PBEsol predicts that an isolated sheet of NbS2 (P6_3/mmc) (5-layer-thick film) has a density of states within about 0.2 eV of the Fermi level of 0.849 states/eV per atom.